| crystal | symmetry | system | method | remark | energy of substitution [eV] |
|---|---|---|---|---|---|
| scheelite-type ZrGeO₄ | - | substitutional vanadium impurity at the germanium site, site fraction 1/8 | PBEsol | - | -1.60 |
| YB6 | Pm-3m | Cd substituting for Y, 1 in 8 | PBEsol | - | 4.77 |
| Pt3Al | I4/mcm | Co substituting for Al, 1 in 8 | LDA | doubtful: it includes the strain energy of another functional's geometry | 3.44 |
| Pt₅S₈Se₂ | P3̄m1 | substitutional antimony impurity at the selenium site, site fraction 1/6 | rVV10 | - | 0.63 |
| WMoO4 | C2/m | Sb substituting for Mo, 1 in 6 | PET-OMAD-S (machine-learned potential) | - | 2.35 |
| Cu2CdGeTe4 | I-42m | Pd substituting for Cd, 1 in 4 | r2SCAN | - | 0.78 |
| NiAgCu₂In₈ | C222 | substitutional lithium impurity at the copper site (next to 8 In and 2 Ni), site fraction 1/6 | PBEsol | - | -0.37 |
| Nb3Au2 | I4/mmm | Ga substituting for Au, 1 in 10 | r2SCAN+SOC | - | 0.01 |
| GaS | R3̄m | substitutional ruthenium impurity at the sulfur site, site fraction 1/14 | rMS-RPBEl | doubtful: it includes the strain energy of another functional's geometry | 4.99 |
| Mg4Rh2AuCu | R-3m | Cd substituting for Mg (14-fold site), 1 in 16 | HSE06 | doubtful: it includes the strain energy of another functional's geometry | 0.56 |
| MgScGa | P31m | substitutional cadmium impurity at the gallium site (next to 6 Mg and 3 Sc), site fraction 1/9 | r2SCAN | - | 0.73 |
| K₂HF | P4/mmm | substitutional strontium impurity at the potassium site (next to 4 F and 2 H), site fraction 1/16 | PBEsol | - | 0.71 |
| pyrite-type SnO₂ | - | substitutional lutetium impurity at the tin site, site fraction 1/8 | SevenNet-l3i5+D3(BJ) (machine-learned potential) | - | -3.98 |
| D022 TaAl₃ | - | substitutional palladium impurity at the aluminum site (site 2 of 2), site fraction 1/27 | TM | doubtful: it includes the strain energy of another functional's geometry | -0.34 |
| CuAlSeTe | I2₁2₁2₁ | substitutional bismuth impurity at the selenium site, site fraction 1/8 | PBEsol+D3 | doubtful: it includes the strain energy of another functional's geometry | 2.20 |
| TaSi₃C₄ | Amm2 | substitutional scandium impurity at the tantalum site, site fraction 1/4 | PBEsol | - | -1.25 |